When BaLaNiRuO6 (space group I-4) is calculated with HSE06, the unit-cell edge length a is 5.573 Å, the c-axis lattice parameter is 8.022 Å, the calculated density is 7.090 g/cc, the mean nearest-neighbour (NN) spacing is 2.083 Å and the shortest interatomic distance is 1.939 Å.

When Al6BC2In3 (space group C2/m, #12) is calculated with PBEsol, the average DOS within approximately ±0.4 eV of the Fermi level is 0.246 states/eV per atom.

When a neutral Te interstitial in MgCd3Se2Te2 (space group P3m1) (48-atom cell, from the pure elements) is calculated with r²SCAN, the defect formation energy is 1.38 eV.

When the (110) surface of La6Co2N (space group C2/m) (14.9 Å film) is calculated with HSE06, the average DOS within approximately ±0.2 eV of the Fermi level is 0.708 states/eV per atom.